Calculated properties

LAK on r2SCAN geometries gives an O atom (bonded to 4 In at 2.14 to 2.36 Å) in amorphous 2:3:1 indium-gallium-zinc oxide (defect-free, quenched sample 4) (remark: such values missed their lab check; a learned potential made the glass; the sign means little, as η is near 1) a quadrupole coupling C_Q of ¹⁷O of 2.32 MHz.
LAK on r2SCAN geometries predicts that an O atom (bonded to 1 In and 2 Ga at 1.86 to 2.08 Å) in amorphous In-Ga oxide (In:Ga = 1:5) (defect-free, quenched sample 4) (remark: such values missed their lab check; a learned potential made the glass) has a quadrupole coupling C_Q of ¹⁷O of 4.78 MHz.